Calculated properties

| compound | system | method | remark | result |
|---|---|---|---|---|
| the aqueous cleavage of the Si-Ge bond of SiH(GeH3)(OH)-GeH3 (a cluster model of SiGe) by acid hydrolysis with H3O⁺ | 3 further explicit waters, etchant at 1 mol/L, direct path with no adduct | PBE0-D3(BJ)/SMD//B3LYP-D4 | this method missed its lab check; in ωB97M-V/SMD it lies below a neighboring minimum, so is no barrier from that side; probably too high, as the hydronium must stay beside the bond | Gibbs free energy of TS2 (2 H transfers) relative to the separated reactants at 25 °C 105.6 kJ mol⁻¹ |
| the gas-phase protolysis ReF6 + N2H4 → Re(NH2NH)F5 + HF | - | transition-state theory with Eckart tunneling on PW6B95-D3(BJ)//ωB97X-D3(BJ) | the same calculation in ωB97M-V missed its lab check on rates; strong spin-orbit coupling is left out | log10 of the bimolecular rate constant in cm³/(molecule·s) at 100 °C (high-pressure limit) -16.4; log10 of the bimolecular rate constant in cm³/(molecule·s) at 200 °C (high-pressure limit) -16.2; log10 of the bimolecular rate constant in cm³/(molecule·s) at 300 °C (high-pressure limit) -16.0; log10 of the bimolecular rate constant in cm³/(molecule·s) at 400 °C (high-pressure limit) -15.8 |
| (101) surface of α-cristobalite SiO2 with 4.9 Q³ silanols/nm² | band of the bend of OH bonded to Si (mixed with the rock of CH3 bonded to C; antisymmetric N-C stretch of CH2 bonded to C and N; the higher in wavenumber of 2 such; one mode per cell) at the reacting site after the step O-SiMe3* + SiH2(NEt2)2 → O-SiH2(NEt2)* + SiMe3(NEt2) (earlier: SiMe3(NMe2) binds at O-H and loses NMe2 as HNMe2), slab model with a cell area of 1.6 nm² | r2SCAN+rVV10 | not checked against measurements; the product may have lower forms | absolute IR intensity A per cell (E-field perpendicular to the surface) 0.0 km/mol |
| amorphous In2O3 | In atom (neighbours O at 2.05, 2.08, 2.12 and 2.33 Å; nearest metal In at 3.26 Å; 2.1 Å from the defect) with the most spin in its sphere at an O vacancy with one H 3.3 Å away (charge 0; as H on metal; the missing O was bonded to 3 In; the metals nearest to the vacant site are In at 1.6 Å, In at 2.1 Å, In at 2.4 Å, In at 3.1 Å and In at 3.8 Å) | r²SCAN | not checked against measurements; a learned potential made the glass; this method's Ga and In couplings were 30 to 70% too small in two measured radicals; the isotropic part lacks core polarization; this form is never the stable one in HSE06 | Fermi contact term for ¹¹⁵In 1600 MHz; ¹¹⁵In hyperfine interaction along the principal axis of weakest coupling 1539 MHz; principal ¹¹⁵In hyperfine coupling constant of intermediate magnitude 1540 MHz; principal ¹¹⁵In hyperfine coupling constant of greatest magnitude 1723 MHz |